Crystal, Space group, System, Method, Remark, Isotropic ³¹P hyperfine coupling a [MHz], Axial ³¹P hyperfine coupling b (A∥ = a + 2b) [MHz]
zinc-blende GaP, F-43m, "Zn on Ga's site next to interstitial H, charge -1, spin 1/2, about Cs symmetry, nucleus: P with 1 H at 1.51 Å, 3 Ga at 2.34 to 2.58 Å and 1 Zn at 2.42 Å, 2.58 Å from the atom with the most spin", DD-PBE0 on HSE06 geometries, this charge is never the stable one; the isotropic part lacks core polarization, 366, -18.5
InP, -, "Fe incorporated on the In sublattice, charge -1, spin 2, about D2d symmetry, nucleus: P with 1 Fe at 2.43 Å and 3 In at 2.54 to 2.55 Å, 2.43 Å from the atom with the most spin, mean of 4 alike", HSE06, the isotropic part lacks core polarization, 23.4, 1.09